Calculated properties

When Ba on Hf's site next to C on O's site in monoclinic HfO2 in P21/c is calculated with HSE06, the net magnetic moment of the defect with charge +2 is 0 Bohr magnetons and the net magnetic moment of the defect with charge -4 is 0 Bohr magnetons.
When a Hf substitutional on Al neighboring a Hf substitutional on Al in rhombohedral lanthanum aluminate in R-3c is calculated with HSE06, the net magnetic moment of the defect with charge +2 is 0 Bohr magnetons.
When a F substitutional on O neighboring a F substitutional on O in ZrSiO4 (zirconium silicate) in I4_1/amd is calculated with HSE06, the net magnetic moment of the defect with charge +2 is 0 Bohr magnetons.
When Be on B's site next to C on As's site in cubic BAs in F-43m is calculated with HSE06, the net magnetic moment of the defect with charge 0 is 0 Bohr magnetons.
When F on O's site next to N on O's site in α-quartz SiO2 in P3221 is calculated with HSE06, the net magnetic moment of the defect with charge +2 is 2 Bohr magnetons.
We ran HSE06 on substitutional As neighboring substitutional Ge in C (carbon) in Fd-3m and found that its net magnetic moment of the defect with charge 0 is 1 Bohr magnetons.
We ran HSE06 on Li on Be's site next to Li on Be's site in wurtzite BeO in P63mc (remark: the host may rearrange around Li_Be–Li_Be(+1)) and found that its net magnetic moment of the defect with charge +1 is 1 Bohr magnetons.